DFT results

When LaOs4Bi12 (Im-3) is calculated with PBE (remark: without LO-TO splitting), the top optical phonon is 159 cm-1.
We ran GFN1-xTB (tight binding) on TaWMo2Se8 (Pmm2) (remark: without LO-TO splitting) and found that its top optical phonon is 297 cm-1.
When In3GaSe2S2 (P3m1) (-3% (0001) biaxial strain) is calculated with PBE+D3(BJ) (remark: without LO-TO splitting), the top optical phonon is 304 cm-1.
We ran MACE-MPA-0 (machine-learned potential) on CuAu-ordered InGaSb2 (under uniaxial strain of -2.4% in the [100] direction) (remark: without LO-TO splitting) and found that its top optical phonon is 196 cm-1.
We ran PBE on TiSiC2 (R3m) (on the lattice of GeSiC2) (remark: without LO-TO splitting) and found that its top optical phonon is 929 cm-1.
We ran PBE on Sn3SeTe2 (P-3m1) (+2.4% (0001) biaxial strain) (remark: without LO-TO splitting) and found that its top optical phonon is 130 cm-1.
We ran PET-OMat-S (machine-learned potential) on SnAu3 (I4/mmm) (remark: without LO-TO splitting) and found that its top optical phonon is 110 cm-1.
We ran MACE-MPA-0 (machine-learned potential) on ZrTiN2 (P4/mmm) (remark: without LO-TO splitting) and found that its top optical phonon is 510 cm-1.
When Ni4P3S5 (R3) is calculated with MACE-MPA-0 (machine-learned potential) (remark: without LO-TO splitting), the top optical phonon is 383 cm-1.
When SnGe3Si2N8 (Pm) is calculated with MACE-MPA-0 (machine-learned potential) (remark: without LO-TO splitting), the top optical phonon is 924 cm-1.
When GeSi7 (P-43m) (+1% uniaxial strain along [111]) is calculated with Tersoff (force field) (remark: without LO-TO splitting), the top optical phonon is 525 cm-1.
When cubic diamond (C) is calculated with PBE+D3(BJ) (remark: without LO-TO splitting), the top optical phonon is 1306 cm-1. Experimentally, it has a highest zone-centre phonon of 1332 cm⁻¹ (diamond, single crystal, T2g, Raman).